Calculated properties

TASK gives a C vacancy with added H near the interface of nitrided SiO2 on the polar faces of 4H-SiC (3.8 Å deep on the 4H-SiC side of interface 1, nitrided SiO2/Si-face 4H-SiC(0001)) (remark: one site in one model; a metastable level in HSE06; the same calculation in HSE06 missed its lab check) an E(+3/+2) − EV in terms of the 4H-SiC valence band edge of 0.45 eV and an E(+2/+1) − EV in terms of the 4H-SiC valence band edge of 0.26 eV.
HSE06 hybrid DFT gives an extra carbon atom in an interstitial position near the Al2O3/SiC(0001) boundary (4H polytype) (0.7 Å into the amorphous Al2O3 from interface 1, the Si face, (0001), of 4H-SiC against Al2O3, bonded to 1 C + 3 Si at charge +2, bonded to 4 Si at charge -2) (remark: one site in one model; includes a wider rearrangement of the stack; the defect moves or rebonds away from this site; not converged with the cell's size; its depth differs with its charge; this method missed its lab check) an E(+2/-2) − EV in terms of the 4H-SiC valence band edge of 1.76 eV, an EC − E(+2/-2) for 4H-SiC of 1.37 eV, a +2/-2 CTL referenced to the VBM of amorphous Al2O3 of 3.35 eV and a (+2/-2) charge transition level below the CBM of amorphous Al2O3 of 2.09 eV.